Simulation summary

formula, space group, functional, density [g/cm³], energy above competing phases [meV/atom], cohesive energy [eV/atom], states at Fermi level [per eV per atom]
Zr2FeCo3, R-3m, DFT (r2SCAN), 8.05, 68, 5.25, 0.74